DFT (r2SCAN) predicts that an O atom (neighbours Ga at 1.84 Å (which has 4 O), Zn at 1.89 Å (3 O), Zn at 2.03 Å (4 O); 3.07 Å from the defect) at interstitial H (charge 0; as H on metal; nearest metals Zn at 1.7 Å, Zn at 1.7 Å, Ga at 3.1 Å, Ga at 3.2 Å and Zn at 3.4 Å) in InGaZnO₄ in the amorphous phase (remark: a learned potential made the glass; the structure isn't a minimum in HSE06; this form is never the stable one in HSE06) has a Fermi contact coupling A_iso of ¹⁷O of -10.7 MHz, a ¹⁷O hyperfine principal value (smallest in magnitude) of 4.3 MHz, an intermediate-magnitude principal component of the oxygen-17 hyperfine interaction of 4.6 MHz and a ¹⁷O hyperfine coupling Azz (largest-magnitude principal value) of -41.0 MHz.